Calculations on a (100) slab of Pd2Sr2Ge in Fdd2 (outermost layer Ge, subsurface Sr) with DFT-r2SCAN yield a work function of 3.15 eV.
Calculations on a (01-12) slab of Ir2NiF9 in P321 (outermost layer IrF3, subsurface F) with DFT-r2SCAN yield a work function of 6.97 eV.
Calculations on a (001) slab of Co2HoSi2 in I4/mmm (outermost layer Si, subsurface 2 Co) with DFT-r2SCAN yield a work function of 4.65 eV.
With DFT-r2SCAN, we obtain for a (100) slab of PtPd2Co in P4mm (outermost layer half a plane of CoPd, subsurface PdPt) a work function of 4.66 eV.
With DFT-r2SCAN, we obtain for a (0001) slab of W5Ti2 in R-3m (outermost layer Ti, subsurface W) a work function of 3.37 eV.
With DFT-r2SCAN, we obtain for a (001) slab of Zr9S2 in I41/amd (outermost layer half a plane of Zr, subsurface 2 Zr and 2 Zr) a work function of 3.56 eV.
With DFT-r2SCAN, we obtain for a (0001) slab of AlV2C MAX phase (outermost layer Al, subsurface V) a work function of 4.20 eV.
Calculations on a (010) slab of Rh5Ge3 in Pbam (outermost layer half a plane of RhGe, subsurface Rh) with DFT-r2SCAN yield a work function of 4.58 eV.